DFT results

pristine Pd(111), ordered monolayer of the amine C4H11N (R-NH2 → RNH2*, R = butyl), 3.81 molecules per nm², 1 per cell by rev-vdW-DF2 (remark: not checked against measurements; r2SCAN+rVV10's magnetism here may be an artefact) => grafting energy per molecule from the vapour onto the ungrafted surface (favourable when negative) -1.25 eV, areal reaction energy ΔE/A (uncoated surface and gas as reference, ΔE < 0 favorable) -4.8 eV/nm², work function of the bare surface 5.60 eV